{"formula": "Nb2Si3C5", "sg": "R3m", "xc": "LAK", "density of states N(E) averaged over approximately EF ± 0.2 eV [states/eV per atom]": 0.342}
{"formula": "Ni2PClBr2", "case": "sheet, +3% uniaxial strain in its plane, at right angles to a shortest lattice vector", "xc": "RPBE", "density of states N(E) averaged over approximately EF ± 0.2 eV [states/eV per atom]": 0.425, "DOS spin polarization near EF [%]": 9.08, "maximum atom-resolved spin moment [μB]": 0.876, "2D uniaxial stress σ (positive in tension) [N/m]": 1.183}
{"formula": "CoTiO2Br2", "case": "freestanding sheet, -1% uniaxial strain in its plane, at right angles to a shortest lattice vector", "xc": "GGA-PBEsol", "remark": "doubtful", "density of states N(E) averaged over approximately EF ± 0.2 eV [states/eV per atom]": 0.357, "DOS spin polarization near EF [%]": -83.72}
{"formula": "C2Si3", "sg": "C2/m", "xc": "GGA-PBE", "density of states N(E) averaged over approximately EF ± 0.2 eV [states/eV per atom]": 0.141}
{"formula": "ordered TiTe1.5S0.5", "case": "freestanding sheet", "xc": "GGA-PBE", "density of states N(E) averaged over approximately EF ± 0.2 eV [states/eV per atom]": 0.632}
{"formula": "KNaTa2S6", "sg": "P4/mmm", "xc": "PW91", "remark": "doubtful", "density of states N(E) averaged over approximately EF ± 0.2 eV [states/eV per atom]": 0.297}
{"formula": "VGaP", "sg": "P-62m", "xc": "GGA-PBEsol", "density of states N(E) averaged over approximately EF ± 0.2 eV [states/eV per atom]": 0.726}
{"formula": "BiIn3Se2Te4", "sg": "R3m", "xc": "optB88-vdW", "density of states N(E) averaged over approximately EF ± 0.2 eV [states/eV per atom]": 0.240}
{"formula": "cubic ReO3", "sg": "Pm-3m", "xc": "BLYP+U", "remark": "doubtful", "density of states N(E) averaged over approximately EF ± 0.2 eV [states/eV per atom]": 0.243}
{"formula": "MnCoPt6", "sg": "P4/mmm", "case": "+2.25% shear strain between [001] and [100]", "xc": "GGA-PBEsol", "density of states N(E) averaged over approximately EF ± 0.2 eV [states/eV per atom]": 1.195, "DOS spin polarization near EF [%]": -24.39, "maximum atom-resolved spin moment [μB]": 3.688, "strain energy per atom [meV atom⁻¹]": 2.837, "shear stress [GPa]": 2.838}
{"formula": "ordered Hf0.75Zr0.25N", "sg": "Imm2", "xc": "DFT-LDA", "density of states N(E) averaged over approximately EF ± 0.2 eV [states/eV per atom]": 0.251}
{"formula": "ZrNi5", "sg": "F-43m", "xc": "r2SCAN+rVV10", "density of states N(E) averaged over approximately EF ± 0.2 eV [states/eV per atom]": 1.033}
{"formula": "TiReS4", "case": "freestanding sheet", "xc": "rSCAN", "density of states N(E) averaged over approximately EF ± 0.2 eV [states/eV per atom]": 0.269}
{"formula": "Ni3Ag3Sn2", "sg": "Pm", "xc": "r²SCAN", "density of states N(E) averaged over approximately EF ± 0.2 eV [states/eV per atom]": 0.499}
{"formula": "Pb2SnTaO6", "sg": "P4/mmm", "xc": "GGA-PBEsol", "density of states N(E) averaged over approximately EF ± 0.2 eV [states/eV per atom]": 0.292}
{"formula": "PdCd2", "sg": "I4/mcm", "xc": "WC", "remark": "doubtful", "density of states N(E) averaged over approximately EF ± 0.2 eV [states/eV per atom]": 0.243}
{"formula": "theta-Ni2Si", "sg": "P6_3/mmc", "xc": "GGA-PBE", "remark": "doubtful: the average over energy may be far from the value at the Fermi level itself, and can even change the other way", "density of states N(E) averaged over approximately EF ± 0.2 eV [states/eV per atom]": 0.555}
{"formula": "ordered Zr0.5Hf0.5Si", "sg": "Pmmm", "case": "on the lattice of ZrTiSi2", "xc": "DFT-LDA", "remark": "doubtful", "density of states N(E) averaged over approximately EF ± 0.2 eV [states/eV per atom]": 0.378}
{"formula": "CSi2", "sg": "P-3m1", "xc": "LAK", "density of states N(E) averaged over approximately EF ± 0.2 eV [states/eV per atom]": 0.188}
{"formula": "SrCo2O3", "sg": "Cmmm", "case": "+1.6% biaxial strain in the (010) plane", "xc": "GGA-PBE", "density of states N(E) averaged over approximately EF ± 0.2 eV [states/eV per atom]": 0.872, "DOS spin polarization near EF [%]": -71.28, "maximum atom-resolved spin moment [μB]": 1.541, "strain energy per atom [meV atom⁻¹]": 2.759, "half-trace of the in-plane stress tensor (compression negative) [GPa]": 2.363}
{"formula": "CdNiO2", "sg": "P3m1", "case": "on the lattice of CdZnO2", "xc": "DFT-LDA", "remark": "doubtful", "density of states N(E) averaged over approximately EF ± 0.2 eV [states/eV per atom]": 0.578, "DOS spin polarization near EF [%]": -80.04}
{"formula": "TaZrS4", "sg": "P2/m", "xc": "r2SCAN+rVV10", "density of states N(E) averaged over approximately EF ± 0.2 eV [states/eV per atom]": 0.349}
{"formula": "cuprostibite (Cu2Sb)", "case": "+1.5% biaxial strain in the (001) plane", "xc": "r²SCAN", "density of states N(E) averaged over approximately EF ± 0.2 eV [states/eV per atom]": 0.281, "strain energy per atom [meV atom⁻¹]": 3.109, "half-trace of the in-plane stress tensor (compression negative) [GPa]": 1.950}
{"formula": "Ni4AgCuSn2", "sg": "R-3m", "case": "-1.6% biaxial strain in the (0001) plane", "xc": "GGA-PBE", "density of states N(E) averaged over approximately EF ± 0.2 eV [states/eV per atom]": 0.536, "strain energy per atom [meV atom⁻¹]": 6.138, "half-trace of the in-plane stress tensor (compression negative) [GPa]": -4.418}
{"formula": "TaHfN", "sg": "P4/nmm", "xc": "r²SCAN", "density of states N(E) averaged over approximately EF ± 0.2 eV [states/eV per atom]": 0.418}
{"formula": "VTiO4", "sg": "Cmmm", "xc": "r²SCAN", "density of states N(E) averaged over approximately EF ± 0.2 eV [states/eV per atom]": 0.445, "DOS spin polarization near EF [%]": 100, "maximum atom-resolved spin moment [μB]": 0.832}
{"formula": "TaReS4", "sg": "P-6m2", "xc": "GGA-PBE", "density of states N(E) averaged over approximately EF ± 0.2 eV [states/eV per atom]": 0.679, "DOS spin polarization near EF [%]": 11.93, "maximum atom-resolved spin moment [μB]": 0.290}
{"formula": "La2Ag4TlCd", "sg": "P4/mmm", "case": "+3.6% shear strain between [001] and [110]", "xc": "vdW-DF-cx", "density of states N(E) averaged over approximately EF ± 0.2 eV [states/eV per atom]": 0.678}
{"formula": "ScBiFe2O6", "sg": "R3", "case": "no spin", "xc": "r2SCAN+rVV10", "density of states N(E) averaged over approximately EF ± 0.2 eV [states/eV per atom]": 0.767}
{"formula": "ordered Si0.5Ge0.125Sn0.375", "sg": "P2", "case": "-3% biaxial strain in the (001) plane, other dimensions held", "xc": "GGA-PBE", "density of states N(E) averaged over approximately EF ± 0.2 eV [states/eV per atom]": 0.042, "strain energy per atom [meV atom⁻¹]": 21.66, "half-trace of the in-plane stress tensor (compression negative) [GPa]": -4.714}
{"formula": "PbSi5", "sg": "P3m1", "xc": "r²SCAN", "density of states N(E) averaged over approximately EF ± 0.2 eV [states/eV per atom]": 0.099}
{"formula": "ordered BiTe0.5Se0.5", "sg": "R-3m", "xc": "GGA-PBEsol", "density of states N(E) averaged over approximately EF ± 0.2 eV [states/eV per atom]": 0.523}